Computed values

B2GP-PLYP-D3(BJ)//ωB97X-D3(BJ) run on the gas-phase dissociative ionization e⁻ + BMe3(OMe2) → BMe2(OMe2)⁺ + CH3 + 2 e⁻ (remark: not checked against measurements) finished: thermochemical reaction threshold ΔE(0 K) = 8.25 eV
binary-encounter-Bethe (BEB) theory on G0W0 levels//ωB97X-D3(BJ) run on gaseous ZnCl(NiPr2), name: chloro(diisopropylamido)zinc (remark: not checked against measurements) finished: Maxwellian electron-impact ionization rate coefficient at Te = 2 eV = 6.5e-16 m³/s, Maxwellian electron-impact ionization rate coefficient at Te = 3 eV = 5e-15 m³/s, Maxwellian electron-impact ionization rate coefficient at Te = 5 eV = 3.3e-14 m³/s, Maxwellian electron-impact ionization rate coefficient at Te = 10 eV = 1.7e-13 m³/s
HSE06 hybrid DFT run on ordered Hf₀.₅Zr₀.₅O₂ (Pc, no. 7), Y–Y defect pair (Y(Zr)–Y(Zr)), polar orthorhombic phase, Hf and Zr in alternate (001) planes, charge -1, spin 1/2, about C1 symmetry, nucleus: Y with 8 O at 2.15 to 3.05 Å, part of the defect, 2.4 Å from the atom with the most spin (remark: this charge is never the stable one) finished: Voronoi atomic spin population ρ = -0.002 electrons, atomic d spin population ρd (PAW sphere) = -0.003 electrons
LAK on r2SCAN geometries run on amorphous indium gallium zinc oxide with an atomic ratio of In:Ga:Zn = 3:1:1, O atom (of those within 4 Å) whose 1s level changes most at an O vacancy holding one H (charge +1) (remark: such values missed their lab check; a learned potential made the glass; some sites include a lasting rearrangement of the glass) finished: 4-site mean of the magnitude of C_Q = eQV_zz/h for O-17 bound to 3 In and 1 Ga = 2.00 MHz
r2SCAN meta-GGA run on amorphous indium gallium zinc oxide with an atomic ratio of In:Ga:Zn = 3:2:1, In atom (bonded to 6 O; 3.91 Å from the defect) at an O vacancy holding one H (charge -1; as H on metal; the missing O was bonded to 2 In and 1 Ga; nearest metals Ga at 1.9 Å, In at 2.3 Å, In at 2.3 Å, In at 3.3 Å and In at 3.5 Å) (remark: such values missed their lab check, which had only other elements; a learned potential made the glass; it may ionize in a larger cell; metals trap two of the electrons, and in HSE06 such forms are almost never as stable as charge +1; the sign means little, as η is near 1) finished: ¹¹⁵In nuclear quadrupole coupling constant (C_Q) = -84 MHz, asymmetry parameter η of the electric field gradient tensor = 0.97
r2SCAN molecular dynamics run on reconstructed amorphous SiO₂ surface with free OH, with 5.5 HF/nm² added, recoil ejection of OSiF2(OH) from the surface, OSiF₂(OH) with 1 O-Si bond to the surface given 14.4 eV of translational energy straight out along the normal, its O starting 2.54 Å under the highest atom, single run in a 1.45 nm² cell at 0 K (remark: a learned potential made the glass) finished: restoring force on the OSiF₂(OH) group at t = 10.3 fs = 5.50 eV/Å, restoring force on the OSiF₂(OH) group at t = 20.8 fs = 5.71 eV/Å, restoring force on the OSiF₂(OH) group at t = 34.3 fs = 5.86 eV/Å, restoring force on the OSiF₂(OH) group at t = 49.3 fs = 5.38 eV/Å, restoring force on the OSiF₂(OH) group at t = 71.8 fs = 1.89 eV/Å, restoring force on the OSiF₂(OH) group at t = 101.8 fs = 0.28 eV/Å
harmonic transition-state theory on r2SCAN+rVV10//rev-vdW-DF2 run on Al(CH₃)₃ + Ti(CH₃)Cl₃ → Al(CH₃)₃Cl + Ti(CH₃)Cl₂ reaction with all species adsorbed on Al-terminated Al₃Ti(110) (remark: the same calculation in rev-vdW-DF2 missed its lab check on barriers; may include the slab's own magnetism; the program warned about an electronic state; only an estimate, as no saddle converged; further bonds break past the saddle) finished: log10 of the reverse rate constant in s⁻¹ at 300 °C, per site at unit coverages = 5.1
optB88-vdW//rev-vdW-DF2 run on the reaction Si2H6* → SiH3SiH2* + H* on Co/Si-terminated CoSi(100) precovered with 3.2 Me-amd per nm², 1.56 nm² cell, Me-amd: N,N'-dimethylacetamidinate (remark: the same calculation in rev-vdW-DF2 missed its lab check on clean surfaces' barriers; the layer rearranges into a lower form than its reference; the layer has a lower arrangement that the search missed) finished: reverse barrier referenced to the products adsorbed separately = 0.11 eV
HSE06 hybrid DFT run on zircon-type ZrSiO₄, O-site N, charge +2, spin 1/2, about C1 symmetry, nucleus: Zr with 7 O at 2.02 to 2.45 Å and 1 N at 2.21 Å, 2.21 Å from the atom with the most spin (remark: a lower, rearranged state exists; the isotropic part lacks core polarization) finished: ⁹¹Zr anisotropic hyperfine coupling constant b (A∥ = a + 2b) = -0.71 MHz
r2SCAN meta-GGA run on Au at the Σ19 (116)[11̄0] symmetric tilt grain boundary in bcc Mo, 0.61 nm² per solute atom (remark: only its sign was checked against measurements) finished: ΔW_sep per solute atom (Rice-Wang), solute at the most stable site of either fracture surface, negative for embrittlement = -1.30 eV, segregation-induced change in ideal work of fracture per unit area, solute at its most stable site on either fracture surface = -0.34 J m-2
r2SCAN+rVV10 run on 6-coordinate surface site on α-AlF₃(011̄2), reaction Al(OH)* + 2 F* → Al vacancy + AlF2(OH)(g) at a top Al atom (originally bonded to 6 F), lateral cell area of 1.92 nm² (remark: not checked against measurements) finished: energy change on desorption of the etch product = 6.13 eV
HSE06 hybrid DFT run on tetragonal strontium titanium oxide (I4/mcm, no. 140), Ti-site Ru, charge +2, spin 1, about C1 symmetry, nucleus: Sr with 12 O at 2.65 to 2.86 Å, 3.4 Å from the atom with the most spin (remark: some of the distortion may be the host's own; the isotropic part lacks core polarization) finished: isotropic HFC of ⁸⁷Sr = -0.75 MHz, b(⁸⁷Sr) (hyperfine convention A∥ = a + 2b) = -0.19 MHz